rVV10 predicts that TiVS$_3$Se (space group Pm) has a lowest Γ-point phonon frequency excluding acoustic modes (imaginary reported as negative) of 63.81 1/cm.
MACE-MPA-0 (machine-learned potential) predicts that Au4Zn4Ge (space group I4/mmm) (on the lattice of Au4Ag4Ge) has a single-crystal elastic constant C11 of 25.76 GPa, a single-crystal elastic constant C12 of 90.48 GPa, a single-crystal elastic constant C13 of 56.18 GPa, a single-crystal elastic constant C33 of 74.34 GPa and a single-crystal elastic constant C44 of -5.48 GPa.
DFT-r2SCAN gives the W-Co-Pt compound WCoPt$_2$ (space group I4/mmm) (spin-paired calculation) (remark: doubtful: it includes the strain energy of another functional's geometry) a relative energy (reference: run with ferromagnetic initial moments) of 174.9 meV per Co atom.
MACE-MPA-0 (machine-learned potential) predicts that calcium lanthanum iridium oxide (CaLa$_2$IrO$_6$) (space group R-3) has a single-crystal elastic constant C44 of 33.75 GPa, a Poisson's ratio ν$_H$ in the Hill approximation of 0.336, a polycrystalline longitudinal sound velocity of 4.680 km/s, a v$_t$ (polycrystal) of 2.329 km/s and a Debye temperature Θ$_D$ from the average sound velocity of 322.1 K.
PET-OMAD-S (machine-learned potential) predicts that copper niobium telluride (Cu$_3$NbTe$_4$) (space group I-42m) has a V/N of 26.4 A^3/atom.
DFT-PBEsol gives the Co-Ag-Al compound Co$_2$Ag$_3$Al$_3$ (space group P4/mmm) (10 GPa) a V/N of 13.2 A^3/atom.
SevenNet-0 (machine-learned potential) gives silver cobalt gallium telluride (AgCo$_2$GaTe$_4$) (space group I-42m) (remark: not the ground state) a lowest Γ-point phonon frequency excluding acoustic modes (imaginary reported as negative) of 47.36 1/cm.
vdW-DF-C09 gives the Fe-Au-In compound FeAu$_2$In (space group Pmmm) (+3% [100] uniaxial strain) a net spin moment of 0.00 μ_B/atom.
MACE-MPA-0 (machine-learned potential) predicts that Cs$_4$Ge$_2$Cl$_4$IBr$_3$ (space group Amm2) (remark: without LO-TO splitting) has a highest Γ-point phonon frequency of 263 1/cm.
DFT-HSE06 gives Zr$_4$PdPtNi$_2$Si$_4$ (space group Pm) an average electron effective mass of 0.71 m_0.
TPSS predicts that VS2 (space group P63mc) has a density of states N(E) averaged over approximately E$_F$ ± 0.2 eV of 0.738 states/eV per atom.
DFT-PBEsol predicts that GaBN$_2$ (space group P3m1) (+2% equibiaxial strain in (0001)) has an average electron effective mass of 0.35 m_0.